Computed values

We ran r2SCAN+rVV10 on a single W adatom on Al(111) with Zr in a quarter of its top layer (remark: the adatom is only metastable, as it can enter the surface; the adatom is metastable, as it's lower once it enters or rearranges the surface; functionals disagree on its spin; the added element's arrangement is assumed) and found that its exchange-reaction energy with a surface atom is -2.935 eV. When a single Mn adatom on Cu(100) under 3% of biaxial tension is calculated with r2SCAN+rVV10, the exchange-reaction energy with a surface atom is -0.143 eV. We ran GGA-PBEsol on an individual Ti atom on the (110) surface of Ir and found that its exchange-reaction energy with a surface atom is -0.045 eV. When an individual Os atom on the (100) surface of Pt is calculated with r2SCAN+rVV10 (remark: the adatom is metastable, as it's lower once it enters or rearranges the surface), the exchange-reaction energy with a surface atom is -0.380 eV.